Computed values

Q: What does r2SCAN+rVV10 give for BiZn₈InSn₂O₈ (Cm) (NSP calculation)?
A: The E_form is -1.23 eV per atom.

Q: What does band alignment in G0W0 (on r2SCAN's bands) give for a (0001)-oriented Bi₂SF₄ surface (P3̄m1) (remark: about 1.8 eV less on a face of like energy)?
A: The G₀W₀ ionisation potential (IP) is 9.78 eV and the E_vac − E_CBM (G0W0, most stable face) is 6.42 eV.

Q: What does r2SCAN+U give for NiFe3O6 (P1)?
A: The ρ is 5.39 g/cc and the decomposition energy ΔE_d (compound minus competing phases) is 70 meV atom⁻¹.

Q: What does r2SCAN+U give for VSbO₅ (P4₁2₁2)?
A: The theoretical lowest direct bandgap is 2.49 eV.

Q: What does r2SCAN give for a (010)-oriented CuTiRuO₆ surface (Cmmm)?
A: The surface energy per unit area is 0.55 J/m^2.

Q: What does r2SCAN give for the (110) surface of Ta3NbSi2 (Fmm2)?
A: The surface energy per unit area is 2.61 J/m^2.

Task: estimate the r2SCAN result for thiospinel CuNi₂S₄.
Answer: compression modulus 110 GPa

Task: estimate the r2SCAN result for a (0001)-oriented Pt₂Hf₇N₆ surface (P6₃/mmc).
Answer: E_ads(F) from r2SCAN -0.12 eV